Calculated properties

Calculations on La2AsPO8 in I-4, No. 82 (+2% uniaxial strain along [100]) with hybrid DFT (HSE06) yield a calculated minimum direct band gap of 6.512 eV, an E_strain of 1.822 meV/atom and a stress along the uniaxial loading direction (positive for tension) of 2.249 GPa.

With r2SCAN+rVV10, we obtain for C10H5F5Fe in P21/m, No. 11 (at 1 GPa) a calculated minimum direct band gap of 3.116 eV.

Calculations on Al2AgAuO4 in P-6m2, No. 187 with r2SCAN+D4 yield a calculated minimum direct band gap of 2.201 eV.

With HLE16, we obtain for Al2TeO6 in P-31m (+1.5% biaxial strain in the (11-20) plane) a calculated minimum direct band gap of 1.577 eV.

With DFT (LDA), we obtain for C2Cl4N3P in Cmcm, No. 63 (at 1 GPa) a calculated minimum direct band gap of 3.040 eV.

Calculations on GePTe3 in R-3, No. 148 with v2-sregTM yield a calculated minimum direct band gap of 0.391 eV.

With HSE03, we obtain for Mg4SnSiO8 in P3m1 (+2% uniaxial strain along [1-100], other dimensions held) a calculated minimum direct band gap of 4.426 eV.

Calculations on La3Al15Ge5O37 in Cc, No. 9 with HISS yield a calculated minimum direct band gap of 5.090 eV.

With TASK, we obtain for C2H7NS in Cc, No. 9 (at 4.5 GPa) a calculated minimum direct band gap of 5.689 eV.

With GW (G0W0 from PBEsol), we obtain for ruthenium(VIII) oxide in C2/c, No. 15 (+1% biaxial strain in the (001) plane) a calculated minimum direct band gap of 4.889 eV.

Calculations on SrTaH7 in P21/m, No. 11 (at 3 GPa) with DFT (r2SCAN) yield a calculated minimum direct band gap of 1.785 eV.

With HSEsol, we obtain for C8H6N2O2S4 in P-1, No. 2 (at 3 GPa) a calculated minimum direct band gap of 1.582 eV and a mh* (harmonic average over directions) of 0.538 m0.

Calculations on PbS2 in P63mc with MVS yield a calculated minimum direct band gap of 1.136 eV.

Calculations on Zn2Al2S2Se3 in P-3m1, No. 164 with DD-RSH-CAM yield a calculated minimum direct band gap of 2.102 eV.

Calculations on Y2TaNbO8 in Pnc2, No. 30 (at 12 GPa) with PBE0@PBE yield a calculated minimum direct band gap of 5.859 eV.

Calculations on vacancy-ordered double perovskite cesium hexabromotellurate (+0.75% uniaxial strain along [001]) with hybrid DFT (HSE06) yield a calculated minimum direct band gap of 3.029 eV.

Calculations on MgCdHg2Se4 in P-1, No. 2 (+2.4% biaxial strain in the (010) plane, other dimensions held) with DFT (PBEsol) yield a calculated minimum direct band gap of 1.189 eV.

With DD-RSH-CAM+SOC, we obtain for CH6N3O4Re in P-1, No. 2 (at 2 GPa) a calculated minimum direct band gap of 6.489 eV and a 50th-percentile optical transition energy of 11.78 eV.

Calculations on Sr2SiGeH12 in R-3m, No. 166 with DFT (PBEsol) yield a calculated minimum direct band gap of 2.149 eV.

Calculations on Ba2HgSbBi in Cmc21, No. 36 (+1.5% biaxial strain in the (001) plane) with hybrid DFT (HSE06) yield a calculated minimum direct band gap of 0.262 eV.

With hybrid DFT (HSE06), we obtain for Al2PoTe2 in Imm2, No. 44 a calculated minimum direct band gap of 1.352 eV, a VRH shear modulus G of 15.10 GPa, a VRH Young's modulus of 37.29 GPa, a Poisson's ratio (Hill) of 0.235, a polycrystalline P-wave velocity of 2.906 km/s and a speed of sound (shear waves, polycrystal) of 1.711 km/s.

With r2SCAN+rVV10, we obtain for AsN9 in R-3, No. 148 a calculated minimum direct band gap of 3.780 eV.

With HISS, we obtain for C10H3Br2Cl2IN2 in P1, No. 1 (at 2 GPa) a calculated minimum direct band gap of 4.266 eV and a mh* (harmonic average over directions) of 3.610 m0.

With DD-PBE0, we obtain for MgB2GeO6 in R-3 (at 8 GPa) a calculated minimum direct band gap of 8.494 eV and a 50th-percentile optical transition energy of 16.22 eV.